DFT results

We ran SCAN+rVV10 on a (110)-oriented surface of orthorhombic Ga1 Y1 Zr2 [Cmcm] (4.2 Å film) (remark: doubtful: it includes the strain energy of another functional's geometry) and found that its surface energy σ is 1.73 J/m^2.
We ran r2SCAN on the (11-20) surface of CdZn2S2Te [P3m1] (10.2 Å film) and found that its surface energy σ is 0.31 J/m^2.
When a (010)-oriented surface of monoclinic Ta4 W3 [Cm] (6.4 Å film) is calculated with HSEsol (remark: doubtful: it includes the strain energy of another functional's geometry), the surface energy σ is 3.86 J/m^2.
We ran r2SCAN on a (001)-oriented surface of tetragonal Ga1 Mn1 Sn1 [I4/mmm] (6.1 Å film) and found that its surface energy σ is 0.71 J/m^2.